Calculated properties

formula  case  functional  remark  result
OH-terminated SiO₂(101) (α-cristobalite, single silanols, 4.9 OH nm⁻²)  etch step (*CH2)SiF2(CH3) + HF(g) → *CH3 + SiF3(CH3)(g) (HF breaking the last Si-C back bond), 1.63 nm² supercell  HSE06-D3(BJ)//r2SCAN+rVV10 with a ωB97M-V cluster correction  r2SCAN+rVV10 missed its lab check on barriers  activation energy Ea with respect to the adsorbed reactant state 2.01 eV; transition state energy ETS referenced to the free reactants 1.41 eV; reverse barrier height measured from the adsorbed product state 2.88 eV
slab model of the orthorhombic Pca21 HfO₂ (110) surface (free-standing, 8 cation layers)  c as polar axis, peroxo groups on both surfaces from 3 additional O per 36 Å² on each  one-shot HSE06 on r2SCAN+rVV10 orbitals and geometries  this method missed its lab check; the k-mesh can miss a band edge  ionization energy from the bulk VBM at the surface with the higher vacuum level 9.46 eV; ionization energy from the bulk VBM at the surface with the lower vacuum level 9.01 eV